First-principles data

PBEsol run on monoclinic LuSc5Ta2O14 (C2), +2.4% (001) biaxial strain finished: conduction-band effective mass = 1.54 m₀
HSE06@PBE run on beta-quartz silicon dioxide finished: calculated bandgap energy = 7.5 eV; vs experimental value: SiO2 (amorphous, fused silica): band gap 9.0 eV (298 K)
PET-OMat-S (machine-learned potential) run on tetragonal TaNbRu6 (P4/mmm), +0.75% (100) biaxial strain finished: volume per atom = 15 Å³ per atom
r²SCAN run on In2Ga2AlSb5 (R3m), +0.75% biaxial strain in the (0001) plane finished: strain energy Es = 1.172 meV per atom, avg. in-plane stress (+ = tension) = 0.778 GPa